Computed values

amorphous Si₅₂N₅₆H₁₆ (a model of Si-rich SiN:H at 13 at.% H concentration), reaction Si-H + HF → Si-F + H2 of one molecule with one Si-H bond, mean over 3 typical bonds / r2SCAN on r2SCAN+rVV10 geometries (remark: the same calculation in r2SCAN+rVV10 missed its lab check on reaction energies; the glass is a bond-switching model) / reaction energy ΔE (from the isolated molecule and bare glass, byproduct released as gas, negative if favorable) -1.37 eV
hydroxylated m-HfO₂(1̄11) with 2.3 terminal and 2.3 bridging OH groups per nm², band of the skeletal bend at C bonded to C and three F (mixed with the skeletal bend at C bonded to C and two O; the highest in wavenumber of 4 such; one mode per cell) at the reacting site after the step OH* + CF3COOH → O2CCF3* + H2O, 1.3 nm² cell / r2SCAN+rVV10 (remark: not checked against measurements; the product may have lower forms) / IR intensity per cell with the field normal to the surface 33 km/mol
gaseous PbI2, name: lead diiodide / ωB97M-V without VV10//ωB97X-D3(BJ) (remark: not checked against measurements) / isotropic static electronic polarizability 17.9 Å^3
α-quartz SiO2 (space group P3221), As on Si's site next to interstitial F, charge +1, spin 1/2, about C1 symmetry, nucleus: Si with 4 O at 1.59 to 1.65 Å, 2.88 Å from the atom with the most spin / DD-PBE0 on HSE06 geometries (remark: the isotropic part lacks core polarization) / A_iso(²⁹Si) 13.5 MHz / ²⁹Si anisotropic hyperfine parameter b (with A∥ = a + 2b) 0.60 MHz